Calculated properties

## hydroxylated α-Al2O3(0001) (15.3 bridging OH/nm²), O atom (in C2H6AlO3; bonded to C and O; accepting an H bond from O) of the adsorbed product of the step O-AlMe2* + O3 → O-AlMe(CH2-OOOH)* (earlier: AlMe3 monomer binds at O-H and loses Me as CH4), surface coverage 0.73 nm⁻²
PBEsol ΔSCF on r2SCAN+rVV10 geometries results
remark: its lab check passed, but had no case like this; the product may have lower forms; less sure, as electrons probably drifted into a level that the hole pulls down
O 1s XPS peak position on a binding-energy scale zeroed at the adsorbate-free surface's vacuum level and calibrated with one measured line: 537.52 eV
O 1s core-level shift with respect to the substrate line: 3.17 eV

## clean Si(001)-(2×1) surface, band of the antisymmetric deformation of SiH3 bonded to Si (2 modes per cell) at the reacting site after the step Si2H6(g) → Si2H5* + H* (at neighbouring atoms of two dimers in one row (bare Si and bare Ge)), cell covering 2.4 square nanometres
PBEsol results
remark: not checked against measurements; the product may have lower forms
IIR per cell (E ⊥ surface): 57 km/mol